First-principles data

crystal, symmetry, functional, result
AuY2O2, I4/mmm, MACE-MPA-0 (machine-learned potential), shear modulus (Hill average) 19.72 GPa; Young's modulus (Hill average) 54.48 GPa; elastic constant C11 135.6 GPa; elastic constant C12 63.55 GPa; elastic constant C13 46.42 GPa; elastic constant C33 111.1 GPa
Pd3Ba2, Immm, MACE-MPA-0 (machine-learned potential), shear modulus (Hill average) 18.78 GPa; Young's modulus (Hill average) 49.89 GPa; Poisson's ratio (Hill average) 0.328; longitudinal speed of sound in a polycrystal 3.152 km/s; transverse speed of sound in a polycrystal 1.595 km/s; elastic Debye temperature 178.1 K
Zn3Mg2O5, Cm, MACE-MPA-0 (machine-learned potential), shear modulus (Hill average) 44.03 GPa; Young's modulus (Hill average) 118.1 GPa; Poisson's ratio (Hill average) 0.341; longitudinal speed of sound in a polycrystal 6.454 km/s; transverse speed of sound in a polycrystal 3.170 km/s; elastic Debye temperature 459.0 K
CdBeGeSO3, P1, DFT (PBEsol), shear modulus (Hill average) 37.03 GPa; Young's modulus (Hill average) 97.08 GPa; highest zone-centre vibration of the computed cell 848.4 cm⁻¹; Poisson's ratio (Hill average) 0.311; longitudinal speed of sound in a polycrystal 5.399 km/s; transverse speed of sound in a polycrystal 2.829 km/s
Pt3S4TeSe, Cm, rVV10, shear modulus (Hill average) 28.27 GPa; Young's modulus (Hill average) 70.64 GPa; highest zone-centre vibration of the computed cell 305.6 cm⁻¹; energy of mixing from Pt3S4Te2 and Pt3S4Se2 in the C2/m structure 2.419 meV/atom; Poisson's ratio (Hill average) 0.249; longitudinal speed of sound in a polycrystal 3.251 km/s
Al2SrS4, I422, PET-MAD-S 1.6 (machine-learned potential), shear modulus (Hill average) 25.78 GPa; Young's modulus (Hill average) 63.81 GPa; elastic constant C11 62.05 GPa; elastic constant C12 24.76 GPa; elastic constant C13 18.88 GPa; elastic constant C33 129.6 GPa
Mg3VSe4, P-43m, PET-OMat-S (machine-learned potential), shear modulus (Hill average) 8.43 GPa; Young's modulus (Hill average) 22.10 GPa; elastic constant C11 32.44 GPa; elastic constant C12 12.95 GPa; elastic constant C44 7.65 GPa; Poisson's ratio (Hill average) 0.311
AgCuLiCsBr4, C2, PBE0, shear modulus (Hill average) 3.05 GPa; Young's modulus (Hill average) 8.10 GPa; highest zone-centre vibration of the computed cell 303.8 cm⁻¹; energy of mixing from CsLiCu2Br4 and CsLiAg2Br4 in the I222 structure 0.975 meV/atom; Poisson's ratio (Hill average) 0.327; longitudinal speed of sound in a polycrystal 1.763 km/s
Li3H2F, P-3m1, vdW-DF-cx, shear modulus (Hill average) 46.59 GPa; Young's modulus (Hill average) 104.4 GPa; elastic constant C11 110.0 GPa; elastic constant C12 14.24 GPa; elastic constant C13 11.58 GPa
Pt8Ta3Hf, Immm, MACE-MPA-0 (machine-learned potential), shear modulus (Hill average) 73.10 GPa; Young's modulus (Hill average) 199.1 GPa; highest zone-centre vibration of the computed cell 162.8 cm⁻¹; Poisson's ratio (Hill average) 0.361; longitudinal speed of sound in a polycrystal 4.221 km/s; transverse speed of sound in a polycrystal 1.966 km/s
CaSr3SO3, Pm-3m, MACE-MPA-0 (machine-learned potential), shear modulus (Hill average) 48.25 GPa; Young's modulus (Hill average) 116.6 GPa; elastic constant C11 144.1 GPa; elastic constant C12 27.98 GPa; elastic constant C44 42.61 GPa; highest zone-centre vibration of the computed cell 329.6 cm⁻¹
CuGa3Sb2Te2, P-4m2, PET-OMAD-S (machine-learned potential), shear modulus (Hill average) 24.58 GPa; Young's modulus (Hill average) 63.54 GPa; elastic constant C11 89.25 GPa; elastic constant C12 23.39 GPa; elastic constant C13 40.76 GPa; elastic constant C33 71.07 GPa
BeMgSi2As4, I-4, PET-OMAD-S (machine-learned potential), shear modulus (Hill average) 36.68 GPa; Young's modulus (Hill average) 93.39 GPa; highest zone-centre vibration of the computed cell 489.1 cm⁻¹; energy of mixing from MgSiAs2 and BeSiAs2 in the I-42d structure 40.10 meV/atom; Poisson's ratio (Hill average) 0.273; longitudinal speed of sound in a polycrystal 5.535 km/s
SnPb2Mg2S5, R3m, DFT (PBEsol), shear modulus (Hill average) 33.88 GPa; Young's modulus (Hill average) 86.88 GPa; elastic constant C11 103.5 GPa; elastic constant C12 42.14 GPa; elastic constant C13 49.94 GPa
VMo4TaC3, P3m1, PET-OMat-S (machine-learned potential), shear modulus (Hill average) 123.6 GPa; Young's modulus (Hill average) 317.1 GPa; elastic constant C11 444.8 GPa; elastic constant C12 127.2 GPa; elastic constant C13 157.8 GPa; elastic constant C33 414.5 GPa
AlGa2NAs2, P3m1, PET-OMAD-S (machine-learned potential), shear modulus (Hill average) 33.74 GPa; Young's modulus (Hill average) 88.97 GPa; elastic constant C11 119.7 GPa; elastic constant C12 63.27 GPa; elastic constant C13 50.04 GPa; elastic constant C33 174.2 GPa